DFT results

In2NP (space group R3m), (11-20) surface, 5.7 Å film
functional: PET-OMAD-S (machine-learned potential)
surface energy: 0.7 J m-2

HfTiO4 (space group P21), (001) surface, 5.0 Å film
functional: PBE
remark: doubtful: it includes the strain energy of another functional's geometry
surface energy: 2.4 J m-2